Formula, Symmetry, Case, Theory, Remark, Result
In2GaS3, -, sheet, HSE06@PBE, -, ionization potential (IP) 6.82 eV
Al2Cu(0001) surface, No. 164, slab thickness = 6.2 Å, GGA-PBE, -, surface formation energy 1.11 J m⁻²
MnBi2Te4, -, "neutral Te vacancy (next to 3 Bi) in a sheet, 28-atom cell", GGA-PBEsol, doubtful, ionization potential (IP) 4.48 eV
Ag2TaNbO6, No. 146, -, GGA-PBEsol, -, Debye temperature from elastic constants 328.9 K